DFT results

r²SCAN run on Zr4BS3 (Cmmm) finished: Zr 4d orbital occupancy per atom = 3.0, zirconium 4d band centre (filled states only, Fermi level at zero) = -3.41 eV, B 2p orbital occupancy per atom = 2.6, boron 2p band centre (filled states only, Fermi level at zero) = -2.65 eV, S 3p orbital occupancy per atom = 4.6, sulfur 3p band centre (filled states only, Fermi level at zero) = -5.63 eV
r²SCAN run on BaMgAg (P-62m) finished: worst-axis ρ0λ = 29.3 ×10⁻¹⁶ Ω m²